Simulation summary

Task: estimate the HSE06 result for the (11-20) surface of Pd3Au2In2Sn [R3m] (6.6 Å film).
Answer: calculated band gap 0.00 eV

Q: What does MS0 give for the (001) surface of Rb2CoF4 [I4/mmm] (20.5 Å film) (remark: doubtful: it includes the strain energy of another functional's geometry)?
A: The surface energy is 0.09 J/m².

Task: estimate the r2SCAN result for Mg2O8OsRu [#3] (remark: doubtful).
Answer: volume 10.8 Å³ per atom

Task: estimate the PBEsol result for the (010) Cu2HgSeSiTe3 surface [#8] (12.8 Å thick layer) (remark: doubtful: the cells may differ in a second way, such as a distortion that only some of them made, so their differences needn't come from the stated change).
Answer: surface energy 0.47 J/m²

Q: What does r²SCAN+SOC give for the (100) ordered InP0.2As0.4Sb0.4 surface [#44] (4.4 Å thick layer) (remark: doubtful: it includes the strain energy of another functional's geometry)?
A: The surface energy is 0.43 J/m².

Task: estimate the PBEsol result for the (001) Mg5Pd6Sn surface [#10] (13.2 Å thick layer).
Answer: density of states within about 0.2 eV of the Fermi level 0.402 states/eV per atom

Task: estimate the r²SCAN+rVV10 result for a lutetium atom occupying a bismuth lattice site (site 2 of 2) in beta-BiO4Ta (1/4 substitution).
Answer: substitution energy -6.30 eV

Q: What does BLYP give for a thin film exposing the (010) face of Co6TaTi5 (t_film ≈ 12 Å, surface ∥ parent {110}_cubic, outermost Co → Ir)?
A: The net magnetic moment is 0.20 μB per atom.

Q: What does r2SCAN give for CrRe4Si3 [#140]?
A: The volume is 13.1 Å³ per atom.

Task: estimate the PBEsol result for Bi2Cu2HfO4SSe [#63].
Answer: volume 14.6 Å³ per atom

Task: estimate the EAM (force field) result for TiFePt2 [I4/mmm].
Answer: elastic constant C44 90.77 GPa, Poisson's ratio (Hill average) 0.371, longitudinal speed of sound in a polycrystal 4.618 km/s, transverse speed of sound in a polycrystal 2.092 km/s and elastic Debye temperature 288.9 K

Q: What does r2SCAN give for the (010) IrRhW surface [#11] (6.5 Å thick layer)?
A: The surface energy is 2.79 J/m².

Task: estimate the r²SCAN+D3(BJ) result for As2PdY [#129].
Answer: formation energy -1.01 eV per atom

Task: estimate the r2SCAN result for CGe10SiSn4 [#1].
Answer: formation energy 0.18 eV per atom

Q: What does SevenNet-l3i5 (machine-learned potential) give for CoFe2Pd [#123]?
A: The elastic constant C44 is 90.79 GPa and the Poisson's ratio (Hill average) is 0.321.

Task: estimate the PBEsol result for the (100) ordered Mg0.2Cd0.8O surface [#82] (11.8 Å thick layer).
Answer: surface energy 1.49 J/m²

Q: What does HSE06 give for CaRhZn2 [#63]?
A: The density of states within about 0.4 eV of the Fermi level is 0.354 states/eV per atom.

Task: estimate the PBEsol result for a silver atom occupying a zinc lattice site in NiPd2Sc4Zn [#166] (1/4 substitution).
Answer: density of states within about 0.4 eV of the Fermi level 0.746 states/eV per atom

Q: What does HISS give for a bismuth atom occupying a selenium lattice site (site 1 of 4) in NbSe2Te2W [#8] (doped with 12.5% bismuth) (remark: doubtful: the cells may differ in a second way, such as a distortion that only some of them made, so their differences needn't come from the stated change)?
A: The density of states within about 0.4 eV of the Fermi level is 0.257 states/eV per atom.

Q: What does TASK give for Nb substituting for V (site 2 of 2) in HfV2MoO10 [Pmn21] (1 in 4)?
A: The calculated widest gap near the Fermi level is 2.819 eV and the calculated gap between filled and empty levels is 2.819 eV.

Q: What does HSE06 give for a gold atom occupying an iridium lattice site (next to 10 Ir and 2 Rh) in Ir7Rh [#225] (1/28 substitution)?
A: The density of states within about 0.4 eV of the Fermi level is 0.686 states/eV per atom.

Task: estimate the PBEsol result for HfTi3Pd2 [P4mm].
Answer: density of states within about 0.2 eV of the Fermi level 0.670 states/eV per atom, shear modulus (Hill average) 62.69 GPa, Young's modulus (Hill average) 165.5 GPa, elastic constant C11 236.8 GPa, elastic constant C12 98.63 GPa and elastic constant C13 132.0 GPa

Q: What does HSE06 give for CSnY2 [#166]?
A: The calculated band gap is 0.00 eV.

Q: What does PBEsol+SOC give for a thin film exposing the (001) face of InRh2Ta2 (approximately 8 Å thick, indexed in the ordered unit cell, with Nb on the outermost Ta sites)?
A: The work function is 4.34 eV.